First-principles data

Crystal; Symmetry; Case; Method; Remark; Result
NaLi2HgF8; P2/m; -; r2SCAN meta-GGA; -; "energy above hull 63 meV/atom; cohesive energy 2.93 eV/atom; density 4.33 g/cm³; formation energy with spin-orbit coupling -1.965 eV/atom"
TlMnVS3; Cmcm; -; r2SCAN + SOC; -; "orbital moments (spins along [−0.24 1 0.02], Mn) 0.009 μB; orbital moments (spins along [1 0.02 −0.22], Mn) 0.009 μB; orbital moments (spins along [1 0.02 −0.22], V) -0.028 μB"
Cu2O3; Fdd2; V on Cu's site, in equilibrium with the phases into which the crystal would decompose; r2SCAN with HSE06 band edges; further charges may be stable; formation energy with Fermi level in mid gap -0.03 eV
FeTi4S8; C2/m; neutral Ti vacancy, site 4i at 0.26 0 0.01, Ti-rich; r2SCAN meta-GGA; ends as Fe on Ti's site beside a vacancy of Fe; defect formation energy 3.83 eV
Sc3IrSi3; C2/m; -; r2SCAN meta-GGA; -; "field gradient Vzz (Ir) 12.1 ×10²¹ V/m²; field gradient's asymmetry (Ir) 0.78; quadrupole coupling size (Ir) 238 MHz; highest NQR line (Ir) 131 MHz"
Pd14PtZn; P4/mmm; -; r2SCAN + SOC; -; "magnetic anisotropy constant 1.55 MJ/m³; magnetic anisotropy energy 0.15 meV per magnetic atom; magnetic anisotropy field 16 T; magnetic hardness parameter 5.61; bound on the energy product 12 kJ/m³"
Fd-3m LiGa (100)/Pn-3m SiC2N4 (100) stack; -; -; r2SCAN+rVV10; -; interface dipole 0.07 eV
MnBr2Cl2; C2/c; -; r2SCAN + SOC; -; "orbital moments (spins along [401], Mn) 0.015 μB; orbital moments (spins along [401], Br) -0.007 μB; orbital moments (spins along [0.04 0 1], Mn) 0.013 μB"
barium cuprate (BaCuO2); Cmcm; -; r2SCAN shifted to the HSE06 gap; -; Abbe number 8.4
anosovite-type tantalum(V) nitride; -; Ta interstitial, in equilibrium with the phases into which the crystal would decompose; r2SCAN with HSE06 band edges; -; formation energy with Fermi level at valence band top (charge +1) 0.27 eV
Gd0.125Y0.875AlO3; Pnma; random substitutional alloy; r2SCAN meta-GGA; -; "mixing energy 0.7 meV/atom; net spin moment 0.00 μB/atom"
ThCr2B6; Immm; -; HSE06 + SOC; -; "undoped Seebeck coefficient with scattering by density of states (300 K) 4 μV/K; undoped Seebeck coefficient with scattering by density of states (600 K) 3 μV/K; undoped Seebeck coefficient with scattering by density of states (900 K) 0 μV/K"
V2O3(SeO4)2; C2/c; Mo substitutional on vanadium, in equilibrium with the phases into which the crystal would decompose; r2SCAN with HSE06 band edges; -; "formation energy with Fermi level at valence band top (charge +1) -2.11 eV; formation energy with Fermi level at valence band top (charge 0) 0.80 eV; formation energy with Fermi level at valence band top (charge -1) 4.22 eV"
LiMg2InSe4; Pmn2_1; Mn substitutional on Mg, in the growth that favours it most; r2SCAN+rVV10 with HSE06 band edges; -; "formation energy with Fermi level at valence band top (charge +3) 0.56 eV; formation energy with Fermi level at valence band top (charge +2) -0.06 eV; formation energy with Fermi level at valence band top (charge +1) -0.28 eV; formation energy with Fermi level at valence band top (charge 0) 0.07 eV"
NiPd14Au; Amm2; 197Au Mössbauer spectrum; r2SCAN meta-GGA; -; "quadrupole splitting (Au) 0.58 mm/s; field gradient Vzz (Au) 5.15 ×10²¹ V/m²; field gradient's asymmetry (Au) 0.61"
Y3CuSiS7; P6_3; -; r2SCAN + SOC; -; undoped Seebeck coefficient (900 K) -786 μV/K
GaRuO4; P2_1/c; neutral Ru monovacancy, Ru-rich; r2SCAN meta-GGA; ends as Ga on Ru's site, 4.6 Å from a vacancy of Ga; defect formation energy 6.82 eV
MgAu2F8; P2_1/c; Li substitutional on Mg, in the growth that favours it most; r2SCAN with HSE06 band edges; further charges may be stable; formation energy with Fermi level at valence band top (charge 0) 0.79 eV
L10 AgAu; -; -; r2SCAN meta-GGA; -; width of hyperbolic range 0.00 eV
β-La2WO6; P212121; W on La's site, site 4a at 0.07 0.08 0.92; r2SCAN with HSE06 band edges; further charges may be stable; "transition level above valence band (-2/-3) 4.37 eV; transition level below conduction band (-2/-3) 0.38 eV"
LaCeAg2O2Se2; P4mm; -; r2SCAN shifted to the HSE06 gap; -; "computed onset above band gap 0.88 eV; onset of direct absorption at 10 per μm 4.32 eV; direct absorption at 589 nm 0.00 per μm; efficiency of an ideal solar cell 0.5 μm thick by direct absorption 6.3 %"
Fe2Ni2Pd2Pt; C2/m; -; r2SCAN meta-GGA; -; "field gradient Vzz (Pt) 5.63 ×10²¹ V/m²; field gradient's asymmetry (Pt) 0.73"
Ti3GeO8; C222; O interstitial, in the growth that favours it most; r2SCAN with HSE06 band edges; further charges may be stable; "formation energy with Fermi level at valence band top (charge +4) 0.26 eV; formation energy with Fermi level at valence band top (charge +3) -0.55 eV; formation energy with Fermi level at valence band top (charge +2) 0.25 eV"
Ca2IrCdN; P4/mmm; -; r2SCAN meta-GGA; -; daylight through a 10 nm film 36 %